DFT results

At the hybrid DFT (HSE06) level, Ca_Ga–As_N in wurtzite GaN (charge 0, spin 1/2, about C3v symmetry, nucleus: Ga with 4 N at 1.92 to 2.02 Å, 5.06 Å from the atom with the most spin, mean of 3 alike) (remark: the isotropic part lacks core polarization) shows a gallium-69 contact hyperfine constant of -4.57 MHz and a ⁶⁹Ga anisotropic hyperfine parameter b (A∥ = a + 2b) of 0.97 MHz.